First-principles data

According to r²SCAN+rVV10, trimethyl(pyrrolidino)silane adsorbed on amorphous SiO2 with 4.1 OH per nm² (coverage 0.69 per nm², intact) (remark: one small patch, and a learned potential made the glass; the surface is metastable, as it has a lower form; at best metastable, as a reacted form is lower in r2SCAN+rVV10) has an E_def,surf of 0.36 eV, a deformation energy of the adsorbate of 0.12 eV, an E_int between the deformed adsorbate and surface of -1.64 eV and a nonlocal dispersion contribution to the adsorption energy of -0.44 eV.